Q: What does r2SCAN+rVV10 give for a shorted capacitor of polar (Pca21) Hf0.5Zr0.5O2 (111) between Pt(111) electrodes (6 cation planes thick, ordered alloy, fcc Pt strained to fit the film, abrupt single-domain model, polarization counted from cubic fluorite, with 1/2 O removed and 1/2 N added for each outermost cation at its top interface, polarized away from the top interface, at the interface that the polarization points away from) (remark: not checked against measurements)?
A: The areal number density of film N to electrode Pt contacts is 13.3 per nm², the minimum distance between N in the film and Pt in the electrode is 2.01 Å, the average N(film)–Pt(electrode) contact distance is 2.05 Å, the areal number density of film Hf to electrode Pt contacts is 11.0 per nm², the minimum distance between Hf in the film and Pt in the electrode is 2.82 Å and the average Hf(film)–Pt(electrode) contact distance is 3.24 Å.